Computed values

1. monoclinic Cu1 Pd1 Te4 [P2/m], selenium at the tellurium position (next to 1 Cu and 2 Pd), 1 out of 32: r²SCAN+SOC (remark: doubtful: it includes the strain energy of another functional's geometry) substitution energy 0.0 eV
2. C54 TiSi2 [Fddd], Lu substituting for Ti, 1 in 12: PBEsol substitution energy 1.5 eV
3. trigonal C6 Nb5 Ta1 [P-3m1], sulfur at the carbon position (site 3 of 3), 1 out of 24: r²SCAN+SOC (remark: doubtful: it includes the strain energy of another functional's geometry) substitution energy 0.4 eV
4. Li2YScSe4 [P2/m], Hf substituting for Sc, 1 in 4: HSE06 (remark: doubtful: it includes the strain energy of another functional's geometry) substitution energy 1.8 eV
5. LiAgCl2 [I-42d], S substituting for Cl, 1 in 16: r2SCAN substitution energy 2.3 eV
6. rhombohedral Al1 Pd2 Sr1 [R-3m], calcium at the strontium position, 1 out of 8: r2SCAN substitution energy 0.1 eV
7. tetragonal Cs1 P3 Zn4 [P4/mmm], potassium at the cesium position, 1 out of 4: PBEsol substitution energy 0.2 eV
8. HfIrCoIn [F-43m], Zn substituting for Co, 1 in 8: r2SCAN substitution energy 0.5 eV
9. tetragonal Mo2 Nb1 W3 [P4/mmm], hafnium at the tungsten position (next to 8 W), 1 out of 12: LDA (remark: doubtful: it includes the strain energy of another functional's geometry) substitution energy -0.2 eV
10. tetragonal Al2 Se1 Si1 [I-42d], phosphorus at the silicon position, 1 out of 8: SevenNet-l3i5 (machine-learned potential) substitution energy -1.5 eV
11. Ti3TaIn2 [P4/mmm], V substituting for Ta, 1 in 4: r2SCAN substitution energy 0.1 eV
12. chalcopyrite AgAlTe2, tin at the silver position, 1 out of 8: TM (remark: doubtful: it includes the strain energy of another functional's geometry) substitution energy 1.9 eV